{"formula": "MgCoAlO4", "sg": "Imma", "xc": "DFT (r2SCAN)", "formation energy [eV per atom]": -2.55}
{"formula": "thulium nickel silicide (TmNi₂Si₂)", "sg": "I4/mmm", "xc": "DFT (r2SCAN)", "formation energy [eV per atom]": -0.88}
{"formula": "thallium scandium fluoride (TlScF₆)", "sg": "R3̄", "xc": "optB86b-vdW", "formation energy [eV per atom]": -2.95}
{"formula": "strontium magnesium antimonide (SrMg₂Sb₂)", "sg": "P3̄m1", "xc": "DFT (r2SCAN)", "formation energy [eV per atom]": -0.94}
{"formula": "Ba2MgSi2", "sg": "Cmcm", "xc": "DFT (r2SCAN)", "formation energy [eV per atom]": -0.47}
{"formula": "Be₂TeSe", "sg": "R3m", "xc": "vdW-DF-cx", "formation energy [eV per atom]": -0.56}
{"formula": "ZrPt₅GaAl intermetallic", "sg": "I4mm", "xc": "DFT (r2SCAN)", "formation energy [eV per atom]": -0.97}
{"formula": "SrMgH4", "sg": "Cmc21", "xc": "rev-vdW-DF2", "formation energy [eV per atom]": -0.46}
{"formula": "CsMgBr₃ (cesium magnesium tribromide)", "sg": "P6₃/mmc", "xc": "r²SCAN+rVV10", "formation energy [eV per atom]": -1.91}
{"formula": "Li3Ba4AlP2", "sg": "R3m", "xc": "BEEF-vdW", "formation energy [eV per atom]": -0.56}
{"formula": "Be₂PI", "sg": "Pna2₁", "xc": "DFT (r2SCAN)", "formation energy [eV per atom]": -0.34}
{"formula": "Rb₂TiF₆ (rubidium hexafluorotitanate)", "sg": "P3̄m1", "xc": "DFT (r2SCAN)", "formation energy [eV per atom]": -3.55}
{"formula": "LaIr₂Ga₂ intermetallic", "sg": "P4/nmm", "xc": "DFT (PBE)", "formation energy [eV per atom]": -0.72}
{"formula": "BaSrAl₆ intermetallic", "sg": "Pmm2", "xc": "DFT (r2SCAN)", "formation energy [eV per atom]": -0.26}
{"formula": "iron aluminum silicide (Fe₅AlSi₄)", "sg": "Cmmm", "xc": "DFT (r2SCAN)", "formation energy [eV per atom]": -0.29}
{"formula": "β-molybdenum monoboride", "sg": "Cmcm", "xc": "r²SCAN+rVV10", "formation energy [eV per atom]": -0.53, "expt.": "MoB (phase not stated): formation enthalpy = -0.456 eV/atom"}